Task: estimate the MEAM (force field) result for MnFe3 (space group P4/mmm).
Answer: ΔE relative to P2/m 7.93 meV/atom